Simulation summary

| formula | space group | case | functional | remark | result |
|---|---|---|---|---|---|
| cleavage of the Ge–Sn bond by aqueous F⁻ in the GeF3-SnH3 cluster model of GeSn | - | 1 M etchant, 3 more waters treated explicitly, associative channel | ωB97M-V/SMD//B3LYP-D4 | this method missed its lab check | electronic energy of the fourth transition state relative to the separated reactants (Ge-O forms) 52.7 kJ/mol; electronic energy of the fourth intermediate relative to the separated reactants (with the bond broken and a new group on the center) -0.6 kJ/mol; electronic energy of the fifth transition state relative to the separated reactants (2 H transfers) 35.0 kJ/mol; electronic energy of the product complex relative to the isolated reactants -74.7 kJ/mol |
| amorphous multicomponent oxide with In, Ga and Zn cations in a mole ratio of 1:2:1 | - | Ga atom (bonded to 4 O; 3.41 Å from the defect) at an O vacancy (charge +2; the missing O was bonded to 3 Ga; nearest metals Ga at 2.5 Å, Ga at 2.7 Å, Ga at 3.3 Å, Zn at 3.3 Å and Zn at 3.4 Å) | r²SCAN | such values missed their lab check; a learned potential made the glass; includes a lasting rearrangement of the glass | C_Q(⁷¹Ga) -21.7 MHz; electric-field-gradient (EFG) asymmetry η 0.40 |
| isolated neutral Mg–Kr atom pair | - | state: lowest found, energy reference: free atoms | scalar-relativistic ωB97M-V | not checked against measurements | pair interaction energy at an interatomic distance of 1.1 Å 62.70 eV; pair interaction energy at an interatomic distance of 1.2 Å 44.82 eV; pair interaction energy at an interatomic distance of 1.3 Å 31.92 eV; pair interaction energy at an interatomic distance of 1.4 Å 22.62 eV; pair interaction energy at an interatomic distance of 1.5 Å 16.02 eV; pair interaction energy at an interatomic distance of 1.6 Å 11.38 eV |
| Ta_Co defect 4.3 Å beneath the Co/Si-terminated (100) surface of CoSi | - | - | r2SCAN+rVV10 on rescaled rev-vdW-DF2 geometries | the same calculation in rev-vdW-DF2 missed its lab check on pure metals; the slab may have a lower magnetic state; the clean slab may be magnetic | Ta_Co defect formation energy (μ_Ta from solid Ta, μ_Co from ferromagnetic bulk Co) 2.82 eV |
| O2(ads) → 2 O(ads) on mixed-terminated (Co/Si) CoSi2(110) | - | - | harmonic transition-state theory on rev-vdW-DF2 | this method missed its lab check on barriers; it probably has a faster way to split | decadic logarithm of the forward rate coefficient in s⁻¹ at 200 °C 12.8; decadic logarithm of the forward rate coefficient in s⁻¹ at 300 °C 12.9; decadic logarithm of the forward rate coefficient in s⁻¹ at 400 °C 12.9; log10 of the reverse rate coefficient in s⁻¹ per surface site at 300 °C, for unit coverages of the reacting species -24.9; log10 of the reactive sticking probability at 300 °C 0.0 |
| ZrCp(NMe2)3 adsorbed on amorphous SiO2 with 4.1 OH per nm² | - | coverage 0.69 × 10¹⁴ cm⁻², molecular state | r2SCAN+rVV10 | one small patch, and a learned potential made the glass; the surface is metastable, as it has a lower form; at best metastable, as a reacted form is lower in r2SCAN+rVV10 | shortest O-H···N hydrogen bond length, from surface H to acceptor N 1.60 Å; largest change in Zr–N bond distance upon adsorption 0.077 Å; largest change in Zr–C bond distance upon adsorption -0.067 Å; largest change in C–N bond distance upon adsorption 0.018 Å |
| bare Ir(111) | - | Si atom (in Cl2Si; bonded to 2 Cl, and to 3 Ir of the surface) of reacted SiH2Cl2 (split into Cl2Si (on Ir) and 2 × H (on Ir)), coverage 0.98 per nm² | r2SCAN ΔSCF on r2SCAN+rVV10 geometries | not checked against measurements; other products may be lower | Si 2p3/2 XPS chemical shift vs. Si bonded to 2 H and 2 Cl in SiH2Cl2 vapor with the adsorbate-free surface's work function added -2.61 eV; Si 2p3/2 core-level shift in the initial-state approximation, referenced to Si with 2 H and 2 Cl bonded neighbors in gaseous SiH2Cl2, with the pre-adsorption work function added 0.75 eV; final-state (screening) part of the Si 2p3/2 shift (relative to Si bonded to 2 H and 2 Cl in gaseous SiH2Cl2, after adding the adsorbate-free surface's work function) -3.36 eV |
| tetragonal Zr2Au2In | P4/mbm | r2SCAN-optimized geometry | GGA-PBEsol | - | mean Fermi velocity v_F 4.19 ×10⁵ m/s |
| cleavage of the Ge–O bond by aqueous F⁻ in the Ge(OH)3-OGeH3 cluster model of GeO2 | - | 1 M etchant, 3 more waters treated explicitly, associative channel | PBE0-D3(BJ)/SMD//B3LYP-D4 | this method missed its lab check; the change with temperature is unreliable | log10(k_Eyring/s⁻¹) per bond at 80 °C with 1 mol/L etchant 0.4 |
| gas-phase dissociative ionization e⁻ + Ga(tBu)2 → Ga(tBu) + tBu⁺ + 2 e⁻ | - | - | r2SCAN-D4//ωB97X-D3(BJ) | not checked against measurements | thermochemical threshold at 0 K 7.74 eV |
| reaction MoO2Br2* + SiH3* → MoO2Br* + SiH3Br* on Si-terminated hexagonal MoSi2(10-11) | - | - | RPBE//rev-vdW-DF2 | this method puts whole depositions too far uphill | reaction energy relative to isolated adsorbed species, without coadsorbate interactions 0.20 eV |
| Ge-site-doped SiGe (F-43m) with 8.7×10²⁰ N atoms per cm³ (3.7% of that sublattice) | - | ordered alloy, neutral dopants in a periodic supercell, undoped r2SCAN lattice parameters, 3m site symmetry, without SOC | r²SCAN | not checked against measurements; another form is close in energy, and other methods may prefer it | valence-band shift ΔE_v relative to the undoped crystal, aligned at the host cores -0.057 eV; Bloch character retained by the valence band edge 85 %; percentage contribution of nitrogen to the valence band maximum (VBM) 1.4 %; VBM spin splitting (minority − majority) 0.011 eV; CBM shift upon doping, with host-core alignment -0.073 eV; remaining spectral weight at the bottom of the conduction band 53 % |
| loss of one Br atom from adsorbed SiBr3CH3 to the surface, forming SiBr2CH3* and Br*, on Si-terminated Mo3Si(110) | - | - | harmonic transition-state theory on RPBE//rev-vdW-DF2 | an adsorbed state has a lower form, perhaps behind a barrier; DFT didn't follow the whole path; the reactant is unbound in this method, so this means little | decadic logarithm of the forward rate coefficient in s⁻¹ at 200 °C 8.3; decadic logarithm of the forward rate coefficient in s⁻¹ at 300 °C 9.0; decadic logarithm of the forward rate coefficient in s⁻¹ at 400 °C 9.5 |
| P42/nmc tetragonal HfO2, Ca on 3.12% of cation sites, compensating O vacancies on 1.56% of O sites | - | epitaxial constraint: polar phase (111), biaxial strain -3%, orientation of lowest energy for this phase, 1 SQS, Hf31CaO63 | r2SCAN+rVV10 | the tetragonal cell is distorted, and is tetragonal only on average | mean Bader charge on Ca atoms 1.58 e; mean Bader charge on Hf atoms 2.72 e; mean Bader charge on O atoms -1.36 e |
| rhombohedral MoS2 | - | Cu_Mo | DD-RSH-CAM | less sure for a partly filled d or f shell; a charge may not be stable; this method missed its lab check | (−2/−3) defect level above the top of the valence band 1.36 eV; (−2/−3) defect level below the bottom of the conduction band 0.02 eV |
| gas-phase protolysis Ru(CH3)Cp(CO)2 + CH3OH → Ru(CH3O)Cp(CO)2 + CH4 | - | - | PW6B95-D3(BJ)//ωB97X-D3(BJ) | the same calculation in ωB97M-V missed its lab check on activation energies | activation enthalpy ΔH‡ at 298 K for the singlet pathway from isolated reactants 202.9 kJ/mol |
| SiClOC(CH3)(CHC(CH3)(O)) adsorbed on Si-terminated MnP-type RhSi(011) (axes b < a < c) | - | - | rev-vdW-DF2 | - | q_Bader(ads) -0.92 e; work function change upon adsorption at one adsorbate per 1.58 nm² -0.04 eV; highest-frequency harmonic mode of the adsorbate 3066 cm^-1 |
| polar dissociation of an isolated Mo(C2H4)(CO)2 molecule to Mo(C2H4)(CO)⁻ and CO⁺ by electron impact | - | - | CCSD(T)//ωB97X-D3(BJ) | not checked against measurements; some of this molecule's thresholds have a large triples correction; a ground state's spin is unsure | thermochemical threshold at 0 K 15.12 eV |
| HCO* → CH* + O* on Ni(111) | - | - | optB88-vdW//rev-vdW-DF2 | not checked against measurements | reaction energy relative to isolated adsorbed species, without coadsorbate interactions -0.49 eV |
| gas-phase reaction SnF4(AsH3) → SnF4 + AsH3 | - | - | a collision-limit estimate on r2SCAN-D4//PBE0-D3(BJ) | not checked against measurements | upper-bound log10 k(p→∞) at 200 °C, with k in s⁻¹ 11.6; upper-bound log10 k(p→∞) at 300 °C, with k in s⁻¹ 12.5; upper-bound log10 k(p→∞) at 400 °C, with k in s⁻¹ 13.1 |
| 1/4 Ta4F20(s) → TaF5(g) | - | C2/m molecular crystal with 1 formula unit in the primitive unit cell | r2SCAN+rVV10//rev-vdW-DF2 | the same calculation in rev-vdW-DF2 missed its lab check on differences between like compounds | static energy of sublimation ΔE_sub, phonons and molecular vibrations excluded 122.5 kJ/mol; latent heat of sublimation at 298 K 117.8 kJ/mol |
| unsupported (-101) nanosheet comprising 8 cationic layers of m-Hf0.5Zr0.5O2 (P21/c) | - | alternating Hf and Zr planes, bare surfaces | HSE06 on r2SCAN+rVV10 geometries | not checked against measurements; the k-mesh can miss a band edge | mean ionization potential (IP) of the top and bottom surfaces 7.43 eV; χ (mean of both faces) 1.72 eV; theoretical band gap (counting any surface states) 5.7 eV |
| F-Si(110) surface with each top Si atom singly terminated | - | etch step (*Si)(*SiF)2SiF + H2O(g) → (*Si)(*SiF)SiF(OH) + *SiHF (H2O breaking the Si-Si chain bond), simulation cell of 1.25 nm² | r2SCAN+rVV10 | - | change in zero-point energy from the adsorbed reactant to the transition state -0.15 eV; zero-point energy difference, transition state minus isolated reactants -0.08 eV; ZPE(adsorbed reactant state) − ZPE(separated reactants) 0.07 eV; zero-point vibrational energy (ZPVE) contribution to the reaction energy from isolated reactants to product 0.03 eV |
| an isolated pair of neutral Te and Tl atoms | - | lowest electronic state found | scalar-relativistic r2SCAN | - | splitting between the two lowest-energy electron configurations found (R = 0.45 Å) 0.36 eV; splitting between the two lowest-energy electron configurations found (R = 0.5 Å) 0.35 eV; splitting between the two lowest-energy electron configurations found (R = 0.6 Å) 0.04 eV; splitting between the two lowest-energy electron configurations found (R = 0.7 Å) 0.41 eV; splitting between the two lowest-energy electron configurations found (R = 0.8 Å) 0.16 eV; splitting between the two lowest-energy electron configurations found (R = 0.9 Å) 0.30 eV |
| Y in place of Al at the 180° domain wall on (21-30) in wurtzite AlN | - | an IDB* with a kink every 2½ cells, whose step moves those kinks, charge 0, one defect per 123 Å² of wall | LDA on r2SCAN+rVV10 geometries | not checked against measurements | easier-direction activation barrier for a domain-wall step across the defect 1.127 eV; energy barrier for the domain wall to step through the defect in the harder direction 1.153 eV; overall barrier to wall passage through the defect, lower-barrier direction 1.554 eV; overall energy barrier for the domain wall to pass the defect, harder direction 1.635 eV; DW migration barrier, defect-free, same wall area 1.448 eV |
| β-Si3N4 | - | H_i-Ge_Si associate, charge 0, spin 1/2, about Cs symmetry, nucleus: Ge with 3 N at 1.85 to 1.88 Å, part of the defect and with the most spin | DD-PBE0 on HSE06 geometries | this charge is never the stable one | e²qQ/h of ⁷³Ge 15.3 MHz; spin-up minus spin-down electron count in the atom's Voronoi cell 0.515 electrons |
| the gas-phase dissociative electron attachment e⁻ + AlMe2(NMe3) → AlMe(NMe3) + CH3⁻ | - | - | r2SCAN-D4//ωB97X-D3(BJ) | not checked against measurements | thermochemical threshold at 0 K 2.55 eV |
| bixbyite In2O3 | Ia-3 | interstitial As, charge +3, no free-carrier scattering | PBEsol (partly with r2SCAN force constants) + T-matrix and Boltzmann transport | the same calculation in r2SCAN missed its lab check on dopants that give free carriers; the defect's scattering is probably a little low; rough, as an atom is too loosely held to be harmonic | phonon thermal conductivity at room temperature and a defect density of 1 × 10¹⁷ cm⁻³ 12.7 W m⁻¹ K⁻¹; phononic thermal conductivity at room temperature with 1 × 10¹⁸ defects per cubic centimeter 12.3 W m⁻¹ K⁻¹; lattice thermal conductivity (LTC) with 1 × 10^19 defects/cm^3 at room temperature 9.91 W m⁻¹ K⁻¹; 300 K lattice thermal conductivity at a defect density of 1E20 cm-3 5.04 W m⁻¹ K⁻¹ |
| AlCl3 adsorbed on the Rh (111) facet | - | - | rev-vdW-DF2 | this method missed its lab check on binding energies; some starts fell apart, so it may be short-lived | G_ads (harmonic), 10 Pa, 200 °C -0.89 eV; G_ads (harmonic), 10 Pa, 300 °C -0.64 eV; G_ads (harmonic), 10 Pa, 400 °C -0.40 eV |
| the reaction Ru(CH2CHCHCH2)(CO)3* → Ru(CH2CHCHCH2)(CO)2* + CO* on Ru(0001) | - | - | harmonic transition-state theory on r2SCAN+rVV10//rev-vdW-DF2 | the same calculation in rev-vdW-DF2 missed its lab check on barriers | decadic logarithm of the forward rate coefficient in s⁻¹ at 200 °C 6.1; decadic logarithm of the forward rate coefficient in s⁻¹ at 300 °C 7.5; decadic logarithm of the forward rate coefficient in s⁻¹ at 400 °C 8.5; log10 of the reverse rate coefficient in s⁻¹ per surface site at 300 °C, for unit coverages of the reacting species 8.2; log10 of the reactive sticking probability at 300 °C 0.0 |
| surface reaction CCCC_ads → CCC_ads + C_ads at the Al/Ni-terminated (110) surface of NiAl | - | - | harmonic transition-state theory on rev-vdW-DF2 | this method missed its lab check on barriers | decadic logarithm of the forward rate coefficient in s⁻¹ at 200 °C -2.7; decadic logarithm of the forward rate coefficient in s⁻¹ at 300 °C -0.1; decadic logarithm of the forward rate coefficient in s⁻¹ at 400 °C 1.8; log10 of the reverse rate coefficient in s⁻¹ per surface site at 300 °C, for unit coverages of the reacting species 0.6 |
| isolated neutral As–Ir atom pair | - | lowest-energy state found, zero impact parameter, as a function of c.m. collision energy | scalar-relativistic PBE0 | not checked against measurements; lacks spin-orbit coupling, which matters here | minimum interatomic separation R_min in a collision at 1 eV 1.712 Å; minimum interatomic separation R_min in a collision at 3 eV 1.662 Å; minimum interatomic separation R_min in a collision at 10 eV 1.544 Å; minimum interatomic separation R_min in a collision at 30 eV 1.374 Å; minimum interatomic separation R_min in a collision at 100 eV 1.142 Å; minimum interatomic separation R_min in a collision at 300 eV 0.911 Å |